Simulation summary

Compound, Symmetry, Case, Functional, Remark, Result
rhombohedral LaAlO3, R-3c, "Ca on La's site next to N on O's site, in its lowest form at each charge", r²SCAN, "rough, as the host's stress is far from linear; depends on the cell's size; not checked against measurements", "relaxation volume in charge state +4 with the Fermi level at the valence band maximum 12.8 Å^3; relaxation volume in charge state +4 with the Fermi level at the conduction band minimum 9.0 Å^3; linear strain dependence of the formation energy under in-plane biaxial tension on (001), defect charge +4, Fermi level pinned at the valence band edge -206 meV/%; strain sensitivity of the defect formation energy under [100] uniaxial tensile stress, signed minimum over orientations (q = +4, Fermi level at VBM) -151 meV/%; upper limit over orientations of the formation energy vs. tensile strain slope, uniaxial stress along [100], charge +4, Fermi energy at the valence band edge 129 meV/%"
N replacing O near the interface of SiO2 on the polar Al0.25Ga0.75N surfaces, -, "1.1 Å into amorphous SiO2 from interface 1 (metal-polar Al0.25Ga0.75N(0001)/SiO2), site bonded to 1 Al and 1 Si", HSE06, one site in one model, "total spin magnetisation in charge state +2 1 Bohr magnetons; minimum bond length at the N atom (N–O bond), charge state +2 1.354 Å; atomic charge of N in the intrinsic atomic orbital basis, charge state +2 -0.30 e; largest Hirshfeld atomic magnetic moment, on N, in charge state +2 0.62 Bohr magnetons"